## Au2Ag2In3Sn5 (space group Fmm2)
WC results
remark: doubtful: it includes the strain energy of another functional's geometry
energy of mixing from AuAgIn4 and AuAgSn4 in the P4/mmm structure: -3.912 meV/atom